4H-SiC, point defect $\mathrm{F_{C}}$, 4H polytype, hexagonal C site, charge state -1, F relaxed off-center
functional: DFT-HSE06
remark: from a small supercell, whose images affect the defect strongly
shortest F–Si distance among the neighbors of F and of its initial site: 1.64 Å
radial force constant for the shortest F–Si contact (counting Si atoms neighbouring F or its unrelaxed site): 17.9 eV/Å²
F–Si distance for the 2nd nearest Si atom among the neighbors of F and of its initial site: 2.33 Å
longitudinal force constant between F and the 2nd nearest of the Si atoms neighboring it or its starting site: -0.9 eV/Å²
d(F–Si) for the 3rd closest Si neighboring F or its starting site: 2.41 Å
F–Si stretching force constant for the 3rd nearest Si among the neighbors of F and of its initial site: 0.6 eV/Å²